First-principles data

- ZrPdNiSn [F-43m], (110) surface, 9.1 Å film: r²SCAN vacuum work function 4.06 eV
- Ta4Te7S [#6]: PET-OMAD-S (machine-learned potential) (remark: doubtful: it includes the strain energy of another functional's geometry) E_f -0.43 eV atom⁻¹
- 3R graphite (carbon), substitutional chlorine atom, x_Cl = 6.25%: r2SCAN+rVV10 calculated occupied-unoccupied gap 0.000 eV
- C15 TaCo2 [#227], chromium-on-tantalum substitution, substitution level 1/8: GGA-PBEsol mean density of states in a window of roughly ±0.4 eV centred on E_F 1.396 states/eV per atom, spin polarisation in the vicinity of the Fermi level -10.38 %, total spin magnetic moment of the cell 7.333 μ_B, maximum local spin moment 2.128 μ_B
- Nb4SnC2S [P-6m2], (11-20) surface, 4.9 Å film: GGA-PBEsol surface energy 2.21 J/m^2
- (100) Ta6Ru5Rh surface [#12], thickness t = 6.2 Å: HSE calculated energy band gap 0.00 eV
- EuPt2 [Fd-3m], Ir substituting for Pt, 1 in 16: SevenNet-l3i5 (machine-learned potential) ΔE_sub 0.84 eV
- In8P6AsSb [#38], neutral vacant indium site (next to 1 As, 2 P and 1 Sb), 32 atoms per supercell, pure elements as reference: MS0 (remark: doubtful: it includes the strain energy of another functional's geometry) formation energy E_f 2.59 eV
- Zr3Fe2Rh [P4/mmm]: r²SCAN magnetic moment per atom 0.20 μB per atom
- TlCuSe [#129], freestanding sheet, 2 layers thick: HSE E_vac − E_CBM 2.43 eV
- BaAg2TiF8 [#10], gallium-on-titanium substitution, substitution level 1/4: GGA-PBEsol total spin magnetic moment of the cell 1 μ_B, maximum local spin moment 0.109 μ_B
- (001) OsAl2 surface [#139], thickness t = 4.1 Å: HSE vacuum work function 3.45 eV
- YMnSiN [P4/nmm]: MACE-MPA-0 (machine-learned potential) incompressibility 137 GPa
- (110) La2AuGe surface [#225], thickness t = 10.5 Å: r²SCAN mean density of states in a window of roughly ±0.2 eV centred on E_F 0.849 states/eV per atom
- (001) ScIrO4 surface [#14], thickness t = 7.0 Å: GGA-PBEsol vacuum work function 5.70 eV
- In2SnBr2I2 [C2/m]: r2SCAN+rVV10+SOC harmonic mean of the directional hole effective masses 0.676 m0
- (001) ScHfAg surface [#62], thickness t = 6.0 Å: rMS-RPBEl (remark: doubtful: it includes the strain energy of another functional's geometry) surface energy 2.03 J/m^2
- Cd2Hg2STe3 [#25], neutral copper in an interstitial position, 32 atoms per supercell, pure elements as reference: r2SCAN+SOC (remark: doubtful: it includes the strain energy of another functional's geometry) formation energy E_f 1.51 eV
- (10-10) Cu5In surface [#189], thickness t = 7.9 Å: HISS calculated energy band gap 0.00 eV
- (11-20) CrRu3 surface [#187], thickness t = 4.0 Å: HSE (remark: doubtful) mean density of states in a window of roughly ±0.2 eV centred on E_F 0.756 states/eV per atom
- (110) MgZrPdCu surface [#216], thickness t = 13.6 Å: HSE calculated energy band gap 0.00 eV
- SbVO4 [#14]: r²SCAN (remark: not the ground state) cell volume per atom 11.0 Å³/atom
- SrAg4Zn [#187]: GGA-PBEsol cell volume per atom 20.4 Å³/atom
- YTaN2O [#26]: r2SCAN+D3(BJ) harmonic mean of the directional hole effective masses 0.910 m0
- Mg3VRh4 [#166], gold-on-rhodium substitution (next to 7 Mg, 6 Rh and 1 V), substitution level 1/16: GGA-PBEsol mean density of states in a window of roughly ±0.4 eV centred on E_F 0.479 states/eV per atom
- BaGaP2O8 [#147], neutral gallium self-interstitial, 36 atoms per supercell, pure elements as reference: MACE-MPA-0 (machine-learned potential) formation energy E_f -4.79 eV
- ZrSnS3Se [Imm2], neutral S-on-Se antisite, 24-atom cell, from the pure elements: AM05 (remark: doubtful: it includes the strain energy of another functional's geometry) formation energy E_f -0.31 eV
- Mg3Y3Cu2Zn [#157], nickel-on-copper substitution, substitution level 1/6: MACE-MPA-0 (machine-learned potential) ΔE_sub -0.28 eV
- AgInSnTe4 [#82], niobium-on-tin substitution, substitution level 1/5: LDA (remark: doubtful: the moment doesn't fit the electron count, so bands are partly filled on this k-mesh) total spin magnetic moment of the cell 0.858 μ_B, maximum local spin moment 0.451 μ_B
- Sc3Ti2TaN6 [#12], niobium-on-titanium substitution, substitution level 1/6: HSE mean density of states in a window of roughly ±0.4 eV centred on E_F 0.262 states/eV per atom
- V2Mo2Al3 [#166]: AM05 (remark: doubtful: it includes the strain energy of another functional's geometry) E_f -0.19 eV atom⁻¹
- (10-10) Pb3Sn3S2Se4 surface [#164], thickness t = 3.6 Å: GGA-PBEsol surface energy 0.49 J/m^2